Task: estimate the rVV10 result for AsS$_5$F (P1, #1).
Answer: bulk modulus B 18 GPa

Q: What does DFT (PBEsol) give for Sc$_3$Se$_2$S$_2$ (C2/m, #12)?
A: The bulk modulus B is 67 GPa.

Q: What does DFT (PBEsol) give for TiMoAgAl (Pmmm)?
A: The bulk modulus B is 163 GPa.

Q: What does DFT (PBEsol) give for SnSi$_5$ (P2/m, #10)?
A: The bulk modulus B is 81 GPa.

Q: What does HSE12s give for Ti$_2$CuIn (P4/mmm, #123)?
A: The bulk modulus B is 103 GPa.

Q: What does DFT (r2SCAN) give for NaCl-type tin arsenide?
A: The bulk modulus B is 73 GPa.

Task: estimate the SevenNet-l3i5 (machine-learned potential) result for Ni5Ge (Cmmm).
Answer: bulk modulus B 195 GPa

Q: What does DFT (PBEsol) give for Co4Al3Sn (P4/mmm)?
A: The bulk modulus B is 185 GPa.